Crystal, Case, Theory, Remark, Bond-averaged Cl-Si ICOHP for added Cl atoms with Si coordination number 1 [eV], "Mean ICOBI per Cl–Si bond, added Cl with 1 Si neighbors"
H-passivated Si(110) (one H per top Si atom) in which 2.4 H/nm² have been swapped for Cl, surface unit cell of 1.25 nm², r2SCAN+rVV10, from a provisional projection, -6.74, 0.85